DFT results

Task: estimate the r2SCAN ΔSCF on r2SCAN+rVV10 geometries result for a C atom (bonded to H and 2 C, and to Ru of the surface; one of 4 alike) of intact adsorbed benzotriazole on clean Ru(0001) (surface concentration Γ = 0.99 nm⁻²) (remark: not checked against measurements).
Answer: core-level C 1s binding-energy shift (relative to C bonded to H and 2 C in gaseous benzotriazole, a mean over 4 such atoms, after adding the adsorbate-free surface's work function) -1.29 eV, initial-state part of the C 1s shift (relative to C bonded to H and 2 C in gaseous benzotriazole, a mean over 4 such atoms, after adding the adsorbate-free surface's work function) 1.39 eV and final-state (screening) part of the C 1s shift (relative to C bonded to H and 2 C in gaseous benzotriazole, a mean over 4 such atoms, after adding the adsorbate-free surface's work function) -2.68 eV

Q: What does HSE06 ΔSCF on r2SCAN+rVV10 geometries give for a C atom (in a molecule with no bond to the surface; bonded to H, 2 C and Ru; one of 5 alike) of intact adsorbed (2,4-dimethylpentadienyl)(ethylcyclopentadienyl)ruthenium on β-Si$_{3}$N$_{4}$ (0001) facet functionalized with NH$_{2}$ at 6.0/nm² and NH at 6.0/nm² (surface concentration Γ = 0.67 nm⁻²) (remark: not checked against measurements)?
A: The core-level C 1s binding-energy shift (relative to C bonded to H, 2 C and Ru in gaseous Ru(EtCp)(dmpd), a mean over 5 such atoms) is -0.55 eV.